DFT results

When the reaction MoCl5 → MoCl4* + Cl* at a full inhibitor layer of trimethoxy(propyl)silane (bound by Si(nPr)(OMe)3 → SiC5H13O2* + CH3O*; 1.3 per nm²) on bare C54 TiSi2(001) surface (supercell area of 1.57 nm²) is calculated with rev-vdW-DF2//r2SCAN+rVV10 (remark: not checked against measurements; other bonds change too; the inhibitors move aside, over an unknown barrier; the slab has a lower form), the energy of the adsorbed products relative to the separated reactants is -5.28 eV. We ran HSE06-D3(BJ)//r2SCAN+rVV10 on the etch step (*O)2SiF2 + CF4(g) → (*O)SiF3 + *OCF3 (CF4 breaking the Si-O back bond) on a-SiO2 surface at a coverage of 4.1 F nm⁻² (Si center, neighbors before reaction F (1.56 Å), F (1.58 Å), O (1.60 Å) and O (1.61 Å), scission of the 1.61 Å bond, 1.45 nm² cell) (remark: not checked against measurements; an adsorbed atom ends beneath the surface; one patch of a glass that a learned potential made; one site of one small amorphous model; the surface is metastable, as it has a lower form) and found that its relative energy of the product at the best site found (separated reactants as zero) is 0.18 eV. We ran HSE06-D3(BJ)//r2SCAN+rVV10 on the reaction PH3(g) → PH2* + H* (dissociative adsorption) at the two atoms of one dimer (bare Ge and bare Ge) on Si0.5Ge0.5 (001) 2x1, clean, fully strained to Si, in-plane strain −2.0% (surface supercell of 2.36 nm²) (remark: not checked against measurements; one random arrangement of the alloy) and found that its energy of the product relative to the separated reactants is -1.61 eV. We ran rev-vdW-DF2 on the reaction Al(N(CH3)2)(EtCp)* → Al(N(CH3)2)* + (EtCp)* on Al/Co-terminated CoAl(110) (remark: this method puts whole depositions too far uphill) and found that its energy of reaction with all species adsorbed separately is -0.13 eV.